First-principles data

NiAs-type BiRh, crystal structure from r2SCAN by r2SCAN + Boltzmann transport with a constant relaxation time (remark: this method missed its lab check on Hall coefficients for a constant mean free path; the lattice has imaginary phonons at 295 K in one or more functionals; the mean Hall coefficient's sign depends on the scattering that is assumed) → ordinary weak-field Hall coefficient at 295 K (negative if electron-like) (field along a) 0.384 ×10⁻¹⁰ m³/C, ordinary weak-field Hall coefficient at 295 K (negative if electron-like) (field along c) 1.07 ×10⁻¹⁰ m³/C, ordinary weak-field Hall coefficient at 295 K (negative if electron-like) (averaged over directions) 0.612 ×10⁻¹⁰ m³/C
amorphous In-Ga-Zn oxide (In:Ga:Zn = 1:1:2), O atom (bonded to 1 In, 1 Ga and 2 Zn at 1.95 to 2.16 Å), defect-free, quenched sample 4 by r2SCAN with semicore states (remark: such values missed their lab check; a learned potential made the glass) → quadrupole coupling C_Q of ¹⁷O -2.16 MHz
amorphous SiO2 with 4.1 OH per nm², etch step (*O)SiF3 + H2S(g) → *OH + SiF3(SH)(g) (H2S breaking the last Si-O back bond; once the site has reacted with 2 HF), at the Si that starts bonded to F at 1.56, F at 1.57, F at 1.57 and O at 1.60 Å, whose 1.60 Å bond breaks, 1.45 nm² cell by RPBE//r2SCAN+rVV10 (remark: r2SCAN+rVV10 missed its lab check on barriers; one patch of a glass that a learned potential made; one site of one small amorphous model; the surface is metastable, as it has a lower form) → activation barrier (from the adsorbed state) 1.61 eV, transition-state energy (relative to the separated reactants) 1.49 eV, reverse barrier (from the adsorbed products) 0.90 eV
amorphous In-Ga-Zn-O (In:Ga:Zn = 1:1:4), Zn atom (bonded to 4 O; 2.95 Å from the defect) at an O vacancy holding one H (charge +1; as H on metal; the missing O was bonded to 1 In, 1 Ga and 1 Zn; nearest metals In at 1.8 Å, Zn at 2.5 Å, Ga at 2.6 Å, In at 3.2 Å and Zn at 3.4 Å) by r2SCAN meta-GGA (remark: not checked against measurements; a learned potential made the glass; without the cell's charged background, about 0.2 eV higher per unit of positive charge; with the core hole its sign may differ) → initial-state Zn 1s binding-energy shift (relative to its element's mean in the defect-free film) 0.13 eV, initial-state Zn 1s binding-energy shift (relative to the same atom without the defect) -0.04 eV
two-atom system of uncharged Sc and Pd in free space, spin treatment: unrestricted, state: lowest found by scalar-relativistic r2SCAN → expectation value of S² (2 Å apart) 0.77
AlN(0001) with 3/4 ML of F (1 ML = one per top-layer Al atom), surface Al atom (bonded to 3 N, and to C of the adsorbate; 1.7 Å below the adsorbate-free surface's top heavy atom) beside reacted AlMe2Cl (split into C2H6Al (on Al and F) and Cl (on Al)), at a coverage of 1.00/nm² by PBEsol ΔSCF on r2SCAN+rVV10 geometries (remark: its lab check passed, but had no case like this; the slab has an unscreened polarization field; the slab's own field lowers the top's lines by roughly 0.55 eV against the substrate's; its calibration, in a metal, may not carry over; other products may be lower) → core-level Al 2p3/2 binding energy (from the vacuum level of the adsorbate-free surface, calibrated to one measured line) 79.91 eV
electron-induced breakup of a free Re(NH2) molecule into atomic rhenium, the NH2⁺ cation and 2 outgoing electrons by PBE0-D3(BJ)//ωB97X-D3(BJ) (remark: not checked against measurements) → thermochemical threshold energy at 0 K 13.84 eV
gas-phase reaction Zn(C2H5)(hfac) → ZnH(hfac) + C2H4, hfac: hexafluoroacetylacetonate by r2SCAN+rVV10//PBE0-D3(BJ) (remark: the same calculation in ωB97M-V missed its lab check on main-group barriers) → activation enthalpy at 298 K (one step) 179.9 kJ/mol
diamond cubic Si (Fd-3m), interstitial Co, charge +1, spin 1, about Td symmetry, nucleus: Si with 4 Si at 2.35 to 2.36 Å, 4.78 Å from the atom with the most spin, mean of 4 alike by DD-PBE0 on HSE06 geometries (remark: the isotropic part lacks core polarization) → isotropic ²⁹Si hyperfine coupling a 2.63 MHz, axial ²⁹Si hyperfine coupling b (A∥ = a + 2b) 0.01 MHz
gaseous SiFI2, name: fluorodiiodosilyl radical by binary-encounter-Bethe (BEB) theory on Hartree-Fock orbitals with an ωB97M-V threshold (remark: not checked against measurements) → total electron-impact ionization cross section at 10 eV 0.220 Å², total electron-impact ionization cross section at 12 eV 1.20 Å², total electron-impact ionization cross section at 15 eV 3.63 Å², total electron-impact ionization cross section at 20 eV 6.95 Å², total electron-impact ionization cross section at 30 eV 10.9 Å², total electron-impact ionization cross section at 50 eV 13.4 Å²
CH3CH_ads → CH2CH_ads + H_ads on aluminum-terminated theta-phase CuAl2(001) by rev-vdW-DF2 → C-H distance in the transition state (breaking bond) 1.59 Å, magnitude of the transition state's imaginary frequency (rigid slab) 1145 cm-1, zero-point correction to the forward barrier -0.17 eV
amorphous In2O3, O atom (bonded to 4 In; 2.60 Å from the defect) at interstitial H (charge -1; as H on metal; nearest metals In at 1.9 Å, In at 2.0 Å, In at 2.8 Å, In at 2.8 Å and In at 3.3 Å) by r2SCAN meta-GGA (remark: not checked against measurements; a learned potential made the glass; usually not the lowest form at this charge; without the cell's charged background, about 0.2 eV higher per unit of positive charge; with the core hole its sign may differ) → initial-state O 1s binding-energy shift (relative to its element's mean in the defect-free film) -0.13 eV, initial-state O 1s binding-energy shift (relative to the same atom without the defect) -0.14 eV
atomic C on O-precovered Rh(211) (19.7 O/nm²), in-plane cell area 1.07 nm² by RPBE//rev-vdW-DF2 (remark: the same calculation in rev-vdW-DF2 missed its lab check on clean surfaces; the surface itself rearranges; the layer rearranges into a higher form than its reference, and a lower one may exist; an adsorbed state may be short-lived; may include a further rebuilding of the surface) → formation energy (against CH4(g) and H2(g)) 2.78 eV, change in adsorption energy from the clean surface (positive if weaker) 1.44 eV
short-circuited capacitor of tetragonal P4mm PbTiO3(001) with Co-terminated CoAl(001) electrodes, 17-cation-layer film, TiO2 termination, CsCl-structured CoAl strained to the film lattice, abrupt monodomain model by r2SCAN+rVV10 (remark: not checked against measurements; carriers spilled into the film in r2SCAN+rVV10, so barriers and fields reflect a pinned band edge, not the interface) → out-of-plane electric field in the film (negative if it opposes the polarization) -3.8 MV/cm
amorphous In-Ga-Zn-O (In:Ga:Zn = 3:1:2), O atom (bonded to 3 In and 1 Zn; 3.05 Å from the defect) at an O vacancy holding two H (charge 0; as two H on metals; the missing O was bonded to 1 In, 1 Ga and 2 Zn; nearest metals Zn at 1.9 Å, Ga at 1.9 Å, Zn at 2.2 Å, In at 2.8 Å and Ga at 3.4 Å) by r2SCAN meta-GGA (remark: such values missed their lab check; a learned potential made the glass) → quadrupole coupling C_Q of ¹⁷O 4.06 MHz, field-gradient asymmetry η 0.20
free-standing (110) slab of polar orthorhombic (Pca21) Hf0.5Zr0.5O2 with 8 cation layers, polar axis along c, alternating Hf and Zr planes, 1 HF adsorbed per 37 Å² surface cell on each side by r2SCAN+rVV10 (remark: the same calculation in HSE06 missed its lab check; sensitive to the arrangement of H; the k-mesh can miss a band edge) → ionisation energy (from the bulk band edge, mean of both faces) 7.60 eV